{"formula": "(001) slab of Hf0.5Zr0.5O2 in the polar orthorhombic Pca2_1 phase between the VO2 faces of shorted SrVO3(001) electrodes", "case": "8 cation planes thick, ordered alloy, cubic perovskite SrVO3 strained to fit the film, abrupt single-domain model, polarization counted from cubic fluorite", "xc": "PBEsol on r²SCAN+rVV10 geometries", "remark": "the same calculation in HSE06 missed its lab check; the electrode is strained by up to 6.8%; an electrode reconstructed; sensitive to spin", "electron barrier Φ_e at the interface with negative bound polarization charge [eV]": 2.32, "n-type Schottky barrier with polarisation pointing towards the interface [eV]": 2.39, "hole SBH at the interface on the tail side of the polarization vector [eV]": 1.72, "φ_Bp at the interface where P points from the film into the electrode [eV]": 1.66}
{"formula": "orthorhombic (Pca2_1) Hf0.5Zr0.5O2(111) ferroelectric capacitor with Ru(0001) electrodes at zero bias", "case": "6 cation planes thick, ordered alloy, hcp Ru strained to fit the film, abrupt single-domain model, polarization counted from cubic fluorite, with W in place of all the outermost cations and 1 O added for each outermost cation at its top interface, polarized toward the top interface", "xc": "HSE06 band edges on the r²SCAN+rVV10 line-up", "remark": "this method missed its lab check; the film became distorted at an interface", "electron barrier Φ_e at the interface with negative bound polarization charge [eV]": 2.20, "n-type Schottky barrier with polarisation pointing towards the interface [eV]": 1.79, "hole SBH at the interface on the tail side of the polarization vector [eV]": 3.62, "φ_Bp at the interface where P points from the film into the electrode [eV]": 4.02}
{"formula": "a shorted capacitor of polar (Pca21) Hf0.5Zr0.5O2 (001) between Ti-ended TiN(111) electrodes", "case": "8 cation planes thick, ordered alloy, rock-salt TiN strained to fit the film, abrupt single-domain model, polarization counted from cubic fluorite, with 1/6 O removed for each outermost cation at its top interface, polarized toward the top interface", "xc": "LDA on r²SCAN+rVV10 geometries", "remark": "the same calculation in HSE06 missed its lab check; a band edge is near the Fermi level in r2SCAN+rVV10, so carriers may spill into the film", "electron barrier Φ_e at the interface with negative bound polarization charge [eV]": 0.67, "n-type Schottky barrier with polarisation pointing towards the interface [eV]": 0.26, "hole SBH at the interface on the tail side of the polarization vector [eV]": 3.29, "φ_Bp at the interface where P points from the film into the electrode [eV]": 3.70}
{"formula": "slab of hexagonal wurtzite AlN(0001) in contact on both sides with the W-terminated surface of short-circuited WN(0001) electrodes", "case": "8 cation planes thick, NiAs-type WN strained to fit the film, abrupt single-domain model", "xc": "PBEsol with a finer k-mesh on r²SCAN+rVV10 geometries", "remark": "the same calculation in HSE06 missed its lab check", "electron barrier Φ_e at the interface with negative bound polarization charge [eV]": 1.87, "n-type Schottky barrier with polarisation pointing towards the interface [eV]": 2.58, "hole SBH at the interface on the tail side of the polarization vector [eV]": 2.37, "φ_Bp at the interface where P points from the film into the electrode [eV]": 1.66}
{"formula": "shorted parallel-plate capacitor made of (0001)-oriented WZ Al0.67Sc0.33N and (111)-oriented, titanium-terminated TiN electrodes", "case": "16 cation planes thick, ordered alloy with zigzag chains of the rarer cation, rock-salt TiN strained to fit the film, abrupt single-domain model", "xc": "r²SCAN+rVV10", "remark": "the same calculation in HSE06 missed its lab check; the electrode is strained by up to 5.6%", "electron barrier Φ_e at the interface with negative bound polarization charge [eV]": 0.64, "n-type Schottky barrier with polarisation pointing towards the interface [eV]": 1.76, "hole SBH at the interface on the tail side of the polarization vector [eV]": 2.70, "φ_Bp at the interface where P points from the film into the electrode [eV]": 1.59}
{"formula": "(001)-oriented ferroelectric BaTiO3 film (P4mm) sandwiched between short-circuited cobalt-terminated CoAl(001) electrodes", "case": "16 cation planes thick, ending in TiO2 below and BaO above, CsCl-type CoAl strained to fit the film, abrupt single-domain model, polarized toward the top interface", "xc": "spin-polarized r²SCAN+rVV10 on geometries relaxed without spin", "remark": "the same calculation in HSE06 missed its lab check; carriers spilled into the film in r2SCAN+rVV10, so barriers and fields reflect a pinned band edge, not the interface", "electron barrier Φ_e at the interface with negative bound polarization charge [eV]": 0.47, "n-type Schottky barrier with polarisation pointing towards the interface [eV]": -0.20, "hole SBH at the interface on the tail side of the polarization vector [eV]": 1.73, "φ_Bp at the interface where P points from the film into the electrode [eV]": 2.40}
{"formula": "shorted parallel-plate capacitor made of (0001)-oriented WZ Al0.67Sc0.33N and (111)-oriented, nitrogen-terminated HfN electrodes", "case": "8 cation planes thick, ordered alloy with zigzag chains of the rarer cation, rock-salt HfN strained to fit the film, abrupt single-domain model", "xc": "PBEsol on r²SCAN+rVV10 geometries", "remark": "the same calculation in HSE06 missed its lab check; an electrode reconstructed", "electron barrier Φ_e at the interface with negative bound polarization charge [eV]": 1.62, "n-type Schottky barrier with polarisation pointing towards the interface [eV]": 0.90, "hole SBH at the interface on the tail side of the polarization vector [eV]": 1.01, "φ_Bp at the interface where P points from the film into the electrode [eV]": 1.74}
{"formula": "FE HfO2(111) (Pca2_1) between (111)-oriented copper plates with no voltage across them", "case": "6 cation planes thick, fcc Cu strained to fit the film, abrupt single-domain model, polarization counted from cubic fluorite", "xc": "HSE06 band edges on the r²SCAN+rVV10 line-up", "remark": "this method missed its lab check; the electrode is strained by up to 6.2%; an electrode reconstructed", "electron barrier Φ_e at the interface with negative bound polarization charge [eV]": 2.30, "n-type Schottky barrier with polarisation pointing towards the interface [eV]": 2.14, "hole SBH at the interface on the tail side of the polarization vector [eV]": 3.81, "φ_Bp at the interface where P points from the film into the electrode [eV]": 3.96}
{"formula": "orthorhombic (Pca2_1) Hf0.5Zr0.5O2(001) ferroelectric capacitor with W(110) electrodes at zero bias", "case": "8 cation planes thick, ordered alloy, bcc W strained to fit the film, abrupt single-domain model, polarization counted from cubic fluorite, with Ta in place of all the outermost cations and 1/2 O added for each outermost cation at its top interface, polarized toward the top interface", "xc": "HSE06 band edges on the r²SCAN+rVV10 line-up", "remark": "this method missed its lab check", "electron barrier Φ_e at the interface with negative bound polarization charge [eV]": 1.97, "n-type Schottky barrier with polarisation pointing towards the interface [eV]": 1.63, "hole SBH at the interface on the tail side of the polarization vector [eV]": 3.80, "φ_Bp at the interface where P points from the film into the electrode [eV]": 4.14}
{"formula": "shorted parallel-plate capacitor made of (0001)-oriented WZ GaN and (111)-oriented, titanium-terminated TiN electrodes", "case": "8 cation planes thick, rock-salt TiN strained to fit the film, abrupt single-domain model", "xc": "r²SCAN+rVV10", "remark": "the same calculation in HSE06 missed its lab check; the electrode is strained by up to 6.6%; carriers spilled into the film in r2SCAN+rVV10, so barriers and fields reflect a pinned band edge, not the interface; in GaN, electron barriers came out too high and hole barriers too low", "electron barrier Φ_e at the interface with negative bound polarization charge [eV]": -0.03, "n-type Schottky barrier with polarisation pointing towards the interface [eV]": 0.76, "hole SBH at the interface on the tail side of the polarization vector [eV]": 2.34, "φ_Bp at the interface where P points from the film into the electrode [eV]": 1.54}
{"formula": "short-circuited Ag(001)/PbZr0.5Ti0.5O3(001)/Ag(001) capacitor with a tetragonal P4mm film", "case": "17 cation planes thick, ending in (Zr,Ti)O2, ordered alloy, fcc Ag strained to fit the film, abrupt single-domain model", "xc": "RPBE on r²SCAN+rVV10 geometries", "remark": "the same calculation in HSE06 missed its lab check; sensitive to the k-mesh; a band edge is near the Fermi level in r2SCAN+rVV10, so carriers may spill into the film", "electron barrier Φ_e at the interface with negative bound polarization charge [eV]": 1.65, "n-type Schottky barrier with polarisation pointing towards the interface [eV]": 0.12, "hole SBH at the interface on the tail side of the polarization vector [eV]": 0.86, "φ_Bp at the interface where P points from the film into the electrode [eV]": 2.38}
{"formula": "P4mm PbTiO3(001) ferroelectric capacitor with SrO-terminated SrRuO3(001) top and bottom electrodes in short circuit", "case": "17 cation planes thick, ending in TiO2, cubic perovskite SrRuO3 strained to fit the film, abrupt single-domain model, with Hf in place of all the outermost cations at its top interface, polarized toward the top interface", "xc": "PBEsol with a finer k-mesh on r²SCAN+rVV10 geometries", "remark": "the same calculation in HSE06 missed its lab check; sensitive to spin; a band edge is near the Fermi level in r2SCAN+rVV10, so carriers may spill into the film", "electron barrier Φ_e at the interface with negative bound polarization charge [eV]": 1.30, "n-type Schottky barrier with polarisation pointing towards the interface [eV]": -0.04, "hole SBH at the interface on the tail side of the polarization vector [eV]": 0.31, "φ_Bp at the interface where P points from the film into the electrode [eV]": 1.65}
{"formula": "P4mm BaTiO3(001) ferroelectric capacitor with RuO2-terminated SrRuO3(001) top and bottom electrodes in short circuit", "case": "17 cation planes thick, ending in BaO, cubic perovskite SrRuO3 strained to fit the film, abrupt single-domain model, with La in place of all the outermost cations at its top interface, polarized away from the top interface", "xc": "RPBE on r²SCAN+rVV10 geometries", "remark": "the same calculation in HSE06 missed its lab check; sensitive to spin; a band edge is near the Fermi level in r2SCAN+rVV10, so carriers may spill into the film", "electron barrier Φ_e at the interface with negative bound polarization charge [eV]": 0.27, "n-type Schottky barrier with polarisation pointing towards the interface [eV]": 0.01, "hole SBH at the interface on the tail side of the polarization vector [eV]": 1.64, "φ_Bp at the interface where P points from the film into the electrode [eV]": 1.90}
{"formula": "a shorted capacitor of polar (Pca21) ZrO2 (001) between Mo(110) electrodes", "case": "8 cation planes thick, bcc Mo strained to fit the film, abrupt single-domain model, polarization counted from cubic fluorite", "xc": "LDA on r²SCAN+rVV10 geometries", "remark": "the same calculation in HSE06 missed its lab check", "electron barrier Φ_e at the interface with negative bound polarization charge [eV]": 1.20, "n-type Schottky barrier with polarisation pointing towards the interface [eV]": 1.01, "hole SBH at the interface on the tail side of the polarization vector [eV]": 2.60, "φ_Bp at the interface where P points from the film into the electrode [eV]": 2.80}
{"formula": "orthorhombic (Pca2_1) Hf0.5Zr0.5O2(001) ferroelectric capacitor with Mo(110) electrodes at zero bias", "case": "8 cation planes thick, ordered alloy, bcc Mo strained to fit the film, abrupt single-domain model, polarization counted from cubic fluorite, with 1/2 N added for each outermost cation at its top interface, polarized toward the top interface", "xc": "TASK on r²SCAN+rVV10 geometries", "remark": "the same calculation in HSE06 missed its lab check", "electron barrier Φ_e at the interface with negative bound polarization charge [eV]": 1.96, "n-type Schottky barrier with polarisation pointing towards the interface [eV]": 1.90, "hole SBH at the interface on the tail side of the polarization vector [eV]": 3.39, "φ_Bp at the interface where P points from the film into the electrode [eV]": 3.45}
{"formula": "a shorted capacitor of wurtzite Al0.67Sc0.33N (0001) between Pt(111) electrodes", "case": "8 cation planes thick, ordered alloy with zigzag chains of the rarer cation, fcc Pt strained to fit the film, abrupt single-domain model, with 1/3 H added for each outermost cation at its top interface, polarized away from the top interface", "xc": "r²SCAN+rVV10", "remark": "the same calculation in HSE06 missed its lab check", "electron barrier Φ_e at the interface with negative bound polarization charge [eV]": 2.00, "n-type Schottky barrier with polarisation pointing towards the interface [eV]": 2.18, "hole SBH at the interface on the tail side of the polarization vector [eV]": 1.36, "φ_Bp at the interface where P points from the film into the electrode [eV]": 1.17}
{"formula": "shorted parallel-plate capacitor made of (0001)-oriented WZ ZnO and (101)-oriented, oxygen-terminated RuO2 electrodes", "case": "8 cation planes thick, rutile RuO2 strained to fit the film, abrupt single-domain model", "xc": "LDA on r²SCAN+rVV10 geometries", "remark": "the same calculation in HSE06 missed its lab check; carriers spilled into the film in r2SCAN+rVV10, so barriers and fields reflect a pinned band edge, not the interface", "electron barrier Φ_e at the interface with negative bound polarization charge [eV]": 0.51, "n-type Schottky barrier with polarisation pointing towards the interface [eV]": -0.57, "hole SBH at the interface on the tail side of the polarization vector [eV]": 0.25, "φ_Bp at the interface where P points from the film into the electrode [eV]": 1.34}
{"formula": "shorted parallel-plate capacitor made of (0001)-oriented WZ Al0.75Sc0.25N and (111)-oriented, zirconium-terminated ZrN electrodes", "case": "8 cation planes thick, ordered alloy with zigzag chains of the rarer cation, rock-salt ZrN strained to fit the film, abrupt single-domain model", "xc": "LDA on r²SCAN+rVV10 geometries", "remark": "the same calculation in HSE06 missed its lab check; a band edge is near the Fermi level in r2SCAN+rVV10, so carriers may spill into the film", "electron barrier Φ_e at the interface with negative bound polarization charge [eV]": 0.13, "n-type Schottky barrier with polarisation pointing towards the interface [eV]": 1.16, "hole SBH at the interface on the tail side of the polarization vector [eV]": 3.52, "φ_Bp at the interface where P points from the film into the electrode [eV]": 2.48}
{"formula": "(001)-oriented ferroelectric BaTiO3 film (P4mm) sandwiched between short-circuited nickel-terminated NiAl(001) electrodes", "case": "17 cation planes thick, ending in TiO2, CsCl-type NiAl strained to fit the film, abrupt single-domain model", "xc": "PBEsol with a finer k-mesh on r²SCAN+rVV10 geometries", "remark": "the same calculation in HSE06 missed its lab check; carriers spilled into the film in r2SCAN+rVV10, so barriers and fields reflect a pinned band edge, not the interface", "electron barrier Φ_e at the interface with negative bound polarization charge [eV]": 0.11, "n-type Schottky barrier with polarisation pointing towards the interface [eV]": -0.22, "hole SBH at the interface on the tail side of the polarization vector [eV]": 1.70, "φ_Bp at the interface where P points from the film into the electrode [eV]": 2.03}
{"formula": "short-circuited Ir(001)/BaTiO3(001)/Ir(001) capacitor with a tetragonal P4mm film", "case": "16 cation planes thick, ending in TiO2 below and BaO above, fcc Ir strained to fit the film, abrupt single-domain model, polarized away from the top interface", "xc": "PBEsol on r²SCAN+rVV10 geometries", "remark": "the same calculation in HSE06 missed its lab check; carriers spilled into the film in r2SCAN+rVV10, so barriers and fields reflect a pinned band edge, not the interface", "electron barrier Φ_e at the interface with negative bound polarization charge [eV]": -0.10, "n-type Schottky barrier with polarisation pointing towards the interface [eV]": -0.25, "hole SBH at the interface on the tail side of the polarization vector [eV]": 1.92, "φ_Bp at the interface where P points from the film into the electrode [eV]": 2.06}
{"formula": "a shorted capacitor of wurtzite Al0.67Sc0.33N (0001) between Rh(111) electrodes", "case": "8 cation planes thick, ordered alloy with zigzag chains of the rarer cation, fcc Rh strained to fit the film, abrupt single-domain model", "xc": "LDA on r²SCAN+rVV10 geometries", "remark": "the same calculation in HSE06 missed its lab check", "electron barrier Φ_e at the interface with negative bound polarization charge [eV]": 1.41, "n-type Schottky barrier with polarisation pointing towards the interface [eV]": 1.49, "hole SBH at the interface on the tail side of the polarization vector [eV]": 1.35, "φ_Bp at the interface where P points from the film into the electrode [eV]": 1.27}
{"formula": "shorted parallel-plate capacitor made of (0001)-oriented WZ AlN and (111)-oriented, carbon-terminated TaC electrodes", "case": "8 cation planes thick, rock-salt TaC strained to fit the film, abrupt single-domain model", "xc": "self-consistent HSE06 on r²SCAN+rVV10 geometries", "remark": "the same calculation in HSE06 missed its lab check; a hybrid is unreliable in the metal", "electron barrier Φ_e at the interface with negative bound polarization charge [eV]": 2.00, "n-type Schottky barrier with polarisation pointing towards the interface [eV]": 3.68, "hole SBH at the interface on the tail side of the polarization vector [eV]": 3.71, "φ_Bp at the interface where P points from the film into the electrode [eV]": 2.03}
{"formula": "short-circuited Pt(001)/PbTiO3(001)/Pt(001) capacitor with a tetragonal P4mm film", "case": "17 cation planes thick, ending in PbO, fcc Pt strained to fit the film, abrupt single-domain model, with Sr in place of all the outermost cations at its top interface, polarized toward the top interface", "xc": "LDA on r²SCAN+rVV10 geometries", "remark": "the same calculation in HSE06 missed its lab check; carriers spilled into the film in r2SCAN+rVV10, so barriers and fields reflect a pinned band edge, not the interface", "electron barrier Φ_e at the interface with negative bound polarization charge [eV]": 0.91, "n-type Schottky barrier with polarisation pointing towards the interface [eV]": -0.32, "hole SBH at the interface on the tail side of the polarization vector [eV]": 0.67, "φ_Bp at the interface where P points from the film into the electrode [eV]": 1.90}
{"formula": "a shorted capacitor of polar (Pca21) HfO2 (001) between Ta(110) electrodes", "case": "8 cation planes thick, bcc Ta strained to fit the film, abrupt single-domain model, polarization counted from cubic fluorite", "xc": "r²SCAN+rVV10", "remark": "the same calculation in HSE06 missed its lab check", "electron barrier Φ_e at the interface with negative bound polarization charge [eV]": 1.43, "n-type Schottky barrier with polarisation pointing towards the interface [eV]": 1.91, "hole SBH at the interface on the tail side of the polarization vector [eV]": 3.58, "φ_Bp at the interface where P points from the film into the electrode [eV]": 3.10}
{"formula": "short-circuited Al(111)/wurtzite Al0.67Sc0.33N(0001)/Al(111) capacitor", "case": "8 cation planes thick, ordered alloy with zigzag chains of the rarer cation, fcc Al strained to fit the film, abrupt single-domain model, with 1/3 O added for each outermost cation at its top interface, polarized away from the top interface", "xc": "RPBE on r²SCAN+rVV10 geometries", "remark": "the same calculation in HSE06 missed its lab check; an electrode reconstructed", "electron barrier Φ_e at the interface with negative bound polarization charge [eV]": 1.71, "n-type Schottky barrier with polarisation pointing towards the interface [eV]": 0.86, "hole SBH at the interface on the tail side of the polarization vector [eV]": 1.01, "φ_Bp at the interface where P points from the film into the electrode [eV]": 1.86}
{"formula": "(001)-oriented polar orthorhombic ZrO2 film (space group Pca2_1) between two short-circuited WSi2(110) electrodes", "case": "8 cation planes thick, tetragonal WSi2 strained to fit the film, abrupt single-domain model, polarization counted from cubic fluorite", "xc": "PBEsol on r²SCAN+rVV10 geometries", "remark": "the same calculation in HSE06 missed its lab check; the electrode is strained by up to 7.2%", "electron barrier Φ_e at the interface with negative bound polarization charge [eV]": 1.14, "n-type Schottky barrier with polarisation pointing towards the interface [eV]": 1.76, "hole SBH at the interface on the tail side of the polarization vector [eV]": 2.72, "φ_Bp at the interface where P points from the film into the electrode [eV]": 2.11}
{"formula": "P4mm PbZr0.5Ti0.5O3(001) ferroelectric capacitor with IrO2-terminated SrIrO3(001) top and bottom electrodes in short circuit", "case": "17 cation planes thick, ending in PbO, ordered alloy, cubic perovskite SrIrO3 strained to fit the film, abrupt single-domain model", "xc": "LDA on r²SCAN+rVV10 geometries", "remark": "the same calculation in HSE06 missed its lab check; sensitive to spin", "electron barrier Φ_e at the interface with negative bound polarization charge [eV]": 1.54, "n-type Schottky barrier with polarisation pointing towards the interface [eV]": 0.44, "hole SBH at the interface on the tail side of the polarization vector [eV]": 0.81, "φ_Bp at the interface where P points from the film into the electrode [eV]": 1.91}
{"formula": "shorted parallel-plate capacitor made of (0001)-oriented WZ Al0.67Sc0.33N and (001)-oriented, iridium-terminated IrAl electrodes", "case": "8 cation planes thick, ordered alloy with zigzag chains of the rarer cation, CsCl-type IrAl strained to fit the film, abrupt single-domain model", "xc": "HSE06 band edges on the r²SCAN+rVV10 line-up", "remark": "this method missed its lab check; the electrode is strained by up to 5.7%", "electron barrier Φ_e at the interface with negative bound polarization charge [eV]": 2.07, "n-type Schottky barrier with polarisation pointing towards the interface [eV]": 1.61, "hole SBH at the interface on the tail side of the polarization vector [eV]": 2.02, "φ_Bp at the interface where P points from the film into the electrode [eV]": 2.49}
{"formula": "P4mm PbTiO3(001) ferroelectric capacitor with IrO2-terminated SrIrO3(001) top and bottom electrodes in short circuit", "case": "17 cation planes thick, ending in PbO, cubic perovskite SrIrO3 strained to fit the film, abrupt single-domain model", "xc": "HSE06 band edges on the r²SCAN+rVV10 line-up", "remark": "this method missed its lab check; a band edge is near the Fermi level in r2SCAN+rVV10, so carriers may spill into the film", "electron barrier Φ_e at the interface with negative bound polarization charge [eV]": 1.72, "n-type Schottky barrier with polarisation pointing towards the interface [eV]": 0.62, "hole SBH at the interface on the tail side of the polarization vector [eV]": 1.18, "φ_Bp at the interface where P points from the film into the electrode [eV]": 2.28}
{"formula": "polar orthorhombic Hf0.5Zr0.5O2(111) thin film (space group Pca2_1) with vanadium-terminated VN(111) top and bottom electrodes shorted together", "case": "6 cation planes thick, ordered alloy, rock-salt VN strained to fit the film, abrupt single-domain model, polarization counted from cubic fluorite", "xc": "r²SCAN+rVV10", "remark": "the same calculation in HSE06 missed its lab check; the electrode is strained by up to 6.9%; an electrode reconstructed", "electron barrier Φ_e at the interface with negative bound polarization charge [eV]": 1.07, "n-type Schottky barrier with polarisation pointing towards the interface [eV]": 0.97, "hole SBH at the interface on the tail side of the polarization vector [eV]": 3.54, "φ_Bp at the interface where P points from the film into the electrode [eV]": 3.64}
{"formula": "short-circuited Cu(111)/wurtzite Al0.75Y0.25N(0001)/Cu(111) capacitor", "case": "8 cation planes thick, ordered alloy with zigzag chains of the rarer cation, fcc Cu strained to fit the film, abrupt single-domain model", "xc": "PBEsol on r²SCAN+rVV10 geometries", "remark": "the same calculation in HSE06 missed its lab check", "electron barrier Φ_e at the interface with negative bound polarization charge [eV]": 1.19, "n-type Schottky barrier with polarisation pointing towards the interface [eV]": 1.27, "hole SBH at the interface on the tail side of the polarization vector [eV]": 1.54, "φ_Bp at the interface where P points from the film into the electrode [eV]": 1.46}
{"formula": "WZ Al0.86Sc0.14N(0001) between (0001)-oriented ruthenium plates with no voltage across them", "case": "8 cation planes thick, ordered alloy with zigzag chains of the rarer cation, hcp Ru strained to fit the film, abrupt single-domain model", "xc": "r²SCAN+rVV10", "remark": "the same calculation in HSE06 missed its lab check", "electron barrier Φ_e at the interface with negative bound polarization charge [eV]": 1.90, "n-type Schottky barrier with polarisation pointing towards the interface [eV]": 2.23, "hole SBH at the interface on the tail side of the polarization vector [eV]": 1.99, "φ_Bp at the interface where P points from the film into the electrode [eV]": 1.67}